Computed values

Compound	Space group	Method	Result
Ca2Pt2Sn3	C2/m, No. 12	DFT-r2SCAN	Fermi-level DOS projected onto Ca 3d orbitals (per eV per Ca atom) 0.37; Fermi-level DOS projected onto Pt 5d orbitals (per eV per Pt atom) 0.21; Fermi-level DOS projected onto Sn 5s orbitals (per eV per Sn atom) 0.054; Fermi-level DOS projected onto Sn 5p orbitals (per eV per Sn atom) 0.36
HfIrPdZn	I-4m2, No. 119	DFT-r2SCAN	Fermi-level DOS projected onto Hf 5d orbitals (per eV per Hf atom) 0.45; Fermi-level DOS projected onto Ir 5d orbitals (per eV per Ir atom) 0.17; Fermi-level DOS projected onto Pd 4d orbitals (per eV per Pd atom) 0.096; Fermi-level DOS projected onto Zn 3d orbitals (per eV per Zn atom) 0.009